First-principles data

With HSE06@PBE, we obtain for Ga2SeS (P63mc) (-0.75% biaxial strain in the (0001) plane) a calculated electronic band gap of 2.00 eV.
With GGA-PBE, we obtain for L12 Pt₃Mn (No. 221) (on the lattice of Pt3Zn) a calculated electronic band gap of 0.00 eV.
Calculations on InGa₃S₄ (No. 156) (-1.5% uniaxial strain along [1-100]) with PBE+D3(BJ) yield a calculated electronic band gap of 1.32 eV.
Calculations on SrLaGaO4 (I4mm) with GW (G₀W₀@PBE) yield a calculated electronic band gap of 5.23 eV.
With HSE06 hybrid DFT, we obtain for anatase TiO₂ (+2.4% uniaxial strain along [001]) a calculated electronic band gap of 3.75 eV. In the lab, unstrained TiO2 (anatase, I41/amd) shows a band gap of 3.3 eV.
With DFT-LDA, we obtain for La₂GaAlO₆ (No. 12) (+0.5% biaxial strain in the (001) plane) a calculated electronic band gap of 3.86 eV.
With HSE06@PBE, we obtain for Sr₆CN₂Te (No. 123) a calculated electronic band gap of 0.75 eV.
Calculations on rock-salt PbTe (Fm-3m) with HSE06 hybrid DFT yield a calculated electronic band gap of 1.21 eV. In experiments on it, the band gap is 0.31 eV (cubic, 298 K).